Simulation summary

When Ce replacing Th in a sheet of Th2S2SeH2 (12.5% Ce) is calculated with rev-vdW-DF2+U (remark: doubtful), the ionization potential is 7.33 eV.
We ran DFT-PBEsol on the neutral Sb vacancy (next to 2 Co) in rhombohedral cobalt gold antimonide Co3AuSb12 (#148) (32-atom cell, from the pure elements) and found that its formation energy is 2.10 eV.
We ran DFT-PBEsol on Cu replacing Mg in rhombohedral magnesium platinum oxide MgPtO3 (#161) (1 in 8) and found that its net spin moment of the cell is 1.002 μB and its largest spin moment on one atom is 0.580 μB.
We ran r²SCAN+SOC on the (010) surface plane of monoclinic Ca-Y-Bi compound CaY3Bi4 (#13) (8.8 Å film) and found that its density of states within about 0.2 eV of the Fermi level is 0.379 states/eV per atom.
We ran PET-OMAD-S (machine-learned potential) on a neutral native As interstitial in tetragonal In2Ga3As4Sb (#119) (30-atom cell, from the pure elements) and found that its formation energy is 1.83 eV.
When a neutral Ni vacancy (site 3 of 4) in Ca3Ni8In (R3m) (36-atom cell, from the pure elements) is calculated with DFT (LDA) (remark: doubtful: it includes the strain energy of another functional's geometry), the formation energy is 1.49 eV.
We ran r²SCAN+rVV10+SOC on the neutral Ru vacancy (next to 3 Al, 3 Ni, 3 Ru and 5 Ti) in trigonal Ti-Ru-Ni-Al compound Ti2Ru2NiAl (#156) (36-atom cell) and found that its density of states within about 0.4 eV of the Fermi level is 0.657 states/eV per atom.
When the (10-10) surface plane of rhombohedral Ca-Rh-Au compound Ca4RhAu3 (#166) (5.7 Å film) is calculated with DFT-r2SCAN (remark: doubtful), the density of states within about 0.2 eV of the Fermi level is 0.424 states/eV per atom.